Simulation summary

SiC in P6_3mc, substitutional Mo on the Si site at the C core of the basal 90° Shockley partial dislocation, 4H polytype, Burgers vector 1/3⟨1-100⟩, line along ⟨11-20⟩, glide plane (0001), core structure: glide set, with the double-period reconstruction, one defect per 12.3 Å of line | HSE06 on r2SCAN geometries (remark: the same calculation in r2SCAN missed its lab check in Si) | binding energy to the dislocation (positive = attractive) at a Fermi level 0.49 eV above the VBM: 1.18 eV | binding energy to the dislocation (positive = attractive) at a Fermi level 2.91 eV above the VBM: 2.45 eV
Si in Fd-3m, Mn_i at the 90° Shockley partial, Burgers vector 1/6⟨112⟩, line along ⟨110⟩, glide plane (111), core structure: glide set, with the double-period reconstruction, one defect per 15.4 Å of line | dielectric-dependent r2SCAN hybrid on r2SCAN geometries (remark: the same calculation in r2SCAN missed its lab check) | binding energy to the dislocation in charge state +1 (positive = attractive): 0.38 eV
Ge in Fd-3m, Cl interstitial at the Lomer dislocation, Burgers vector 1/2⟨110⟩, line along ⟨110⟩, glide plane (001), core structure: 5/7 ring, one defect per 16.1 Å of line | HSE06 on r2SCAN geometries (remark: the same calculation in r2SCAN missed its lab check in Si; an electronic state is unsure; the crystal between the cell's cores is strongly sheared) | binding energy to the dislocation in charge state +1 (positive = attractive): 2.31 eV